Computed values

crystal, case, method, remark, "C 1s binding energy (referenced to the Fermi level, calibrated to one measured line) [eV]"
bare Ru(0001), "C atom (bonded to 2 H and 2 C) of intact adsorbed Si(nPr)(OMe)3, coverage 0.63 per nm²", RPBE ΔSCF on r²SCAN+rVV10 geometries, "its lab check passed, but had no case like this", 284.89